Computed values

When an N atom (bonded to 2 H and C, and to Cu of the surface) of intact adsorbed (3-aminopropyl)triethoxysilane on clean (111) surface of copper (surface coverage 0.67 nm⁻²) is calculated with PBEsol ΔSCF on r2SCAN+rVV10 geometries (remark: not checked against measurements), the core-level N 1s binding-energy shift (relative to N bonded to 2 H and C in gaseous APTES, after adding the adsorbate-free surface's work function) is 0.01 eV.